First-principles data

Task: estimate the r2SCAN result for a Ga atom (bonded to 4 O; 3.11 Å from the defect) at interstitial H (charge -1; as H on metal; nearest metals In at 1.8 Å, In at 1.9 Å, Ga at 3.1 Å, Ga at 3.2 Å and Zn at 3.4 Å) in amorphous-phase InGaZnO4 (remark: not checked against measurements; a learned potential made the glass; usually not the lowest form at this charge; includes a lasting rearrangement of the glass; without the cell's charged background, about 0.2 eV higher per unit of positive charge; with the core hole its sign may differ).
Answer: initial-state Ga 1s binding-energy shift (relative to its element's mean in the defect-free film) -0.15 eV and initial-state Ga 1s binding-energy shift (relative to the same atom without the defect) -0.12 eV